Calculations on MoGa12Al6 [R-3] with DFT-r2SCAN yield a worst-axis ρ0λ of 17.3 ×10⁻¹⁶ Ω m².
Calculations on Hg3MoF6 [C2/m] with DFT-HSE06 yield a theoretical band-gap energy of 0.0 eV.